Simulation summary

r2SCAN predicts that LaCo2Al [R-3m] (on the lattice of LaPd2Al) has a density of states N(E) averaged over approximately E_F ± 0.2 eV of 0.633 states/eV per atom, a ⟨v_F⟩ of 3.524 10⁵ m/s, a spin polarization P close to the Fermi level of -12.81 % and a largest atomic spin magnetic moment of 1.695 μ_B.
LDA gives TaZr2CN2 [Imm2] (remark: doubtful: it includes the strain energy of another functional's geometry) a formation energy of -1.75 eV/atom.